Simulation summary

Ga3N2As (P3m1, no. 156) by DFT (PBEsol) (remark: doubtful) → DOS within ~0.4 eV of EF 0.134 states/eV per atom
PtSb2 (P31m), on the lattice of PtBi2 by PBE+D3(BJ) → DOS within ~0.4 eV of EF 0.444 states/eV per atom
CoNb3S6 (P6322) by WC → DOS within ~0.4 eV of EF 0.480 states/eV per atom
Ti2CN (Cmmm, no. 65) by DFT (PBEsol) → DOS within ~0.4 eV of EF 0.301 states/eV per atom, relative energy E_rel (reference: Cm ordering) -1.808 meV/atom
ZrTi7N8 (P2/m, no. 10), uniaxial [001] strain of +2.4% by AM05 → DOS within ~0.4 eV of EF 0.395 states/eV per atom
Ta2NbN3 (P-62m, no. 189), (0001) plane strained biaxially by -1.5% by DFT (PBEsol) → DOS within ~0.4 eV of EF 0.074 states/eV per atom, E(ε) − E(0) 12.56 meV/atom, mean in-plane stress (negative in compression) -13.01 GPa
Li5CdAg6Sn4 (Fmm2, no. 42), uniaxial [001] strain of -1% by PW91 → DOS within ~0.4 eV of EF 0.273 states/eV per atom
orthorhombic AgF2, (001) plane strained biaxially by +3% by optB88-vdW → DOS within ~0.4 eV of EF 0.551 states/eV per atom, E(ε) − E(0) 6.096 meV/atom, mean in-plane stress (negative in compression) 3.191 GPa
Si2CGe (P3m1, no. 156) by r²SCAN+D3(BJ) → DOS within ~0.4 eV of EF 0.176 states/eV per atom
monoclinic Nb6C5, uniaxial strain ∥ [100]: +2.4%, transverse dimensions constant by DFT (PBE) → DOS within ~0.4 eV of EF 0.362 states/eV per atom, E(ε) − E(0) 8.643 meV/atom, uniaxial stress σ (positive in tension) 9.616 GPa
ZrTa2C3 (Immm, no. 71) by DFT (PBE) → DOS within ~0.4 eV of EF 0.290 states/eV per atom
CuCr2S2Te2 (Cm, no. 8) by r2SCAN meta-GGA → DOS within ~0.4 eV of EF 0.267 states/eV per atom, spin polarization P close to the Fermi level 35.46 %, maximum atom-resolved spin moment 3.059 μ_B
W2TiVO8 (Immm, no. 71), (001) plane strained biaxially by -1.2% by r2SCAN meta-GGA (remark: not the ground state) → DOS within ~0.4 eV of EF 0.275 states/eV per atom, spin polarization P close to the Fermi level 44.12 %, maximum atom-resolved spin moment 1.473 μ_B
Pt4B3 (C2/c, no. 15) by DFT (PBE) → DOS within ~0.4 eV of EF 0.227 states/eV per atom
calcite-type FeCO3, AFM, alternating (0001) planes by rVV10 → DOS within ~0.4 eV of EF 0.625 states/eV per atom, maximum atom-resolved spin moment 3.292 μ_B [experimental value: FeCO3 (calcite type, R-3c): ordered moment = 5 μB (for Fe, neutron diffraction)]
Cu2As2O7 (C2) by DFT (PBE) (remark: not the ground state) → DOS within ~0.4 eV of EF 0.161 states/eV per atom, spin polarization P close to the Fermi level -0.35 %, maximum atom-resolved spin moment 0.587 μ_B
FeCoB (Cm, no. 8), uniaxial [010] strain of +1.6% by DFT (PBE) → DOS within ~0.4 eV of EF 0.812 states/eV per atom, spin polarization P close to the Fermi level -34.80 %, maximum atom-resolved spin moment 2.015 μ_B
Hf2Zr3Ti3Si8 (Pmm2, no. 25), P = 9 GPa by optB88-vdW (remark: doubtful: the cell's symmetry or starting geometry may have kept it from a lower structure) → DOS within ~0.4 eV of EF 0.510 states/eV per atom
W3Sb7 (Im-3m, no. 229) by DFT-LDA → DOS within ~0.4 eV of EF 0.798 states/eV per atom
TaW2MoS8 (Pmm2, no. 25), uniaxial [100] strain of +1.6% by GFN1-xTB (tight binding) → DOS within ~0.4 eV of EF 0.285 states/eV per atom, E(ε) − E(0) 2.298 meV/atom, uniaxial stress σ (positive in tension) 2.511 GPa
HgSn2ZnO4 (P4/nmm, no. 129) by vdW-DF-cx → DOS within ~0.4 eV of EF 0.202 states/eV per atom
Hf3ZrMo8 (R3m, no. 160), (0001) plane strained biaxially by +1.6% by r²SCAN+SOC → DOS within ~0.4 eV of EF 0.546 states/eV per atom
MoSn4S10 (P-3m1, no. 164) by DFT-LDA (remark: doubtful: the average over energy may be far from the value at the Fermi level itself, and can even change the other way) → DOS within ~0.4 eV of EF 0.228 states/eV per atom
Cu12Sn3Sb (Pmm2, no. 25), +1.5% (001) biaxial strain, out-of-plane dimension fixed by r2SCAN meta-GGA → DOS within ~0.4 eV of EF 0.237 states/eV per atom, mean in-plane stress (negative in compression) 3.816 GPa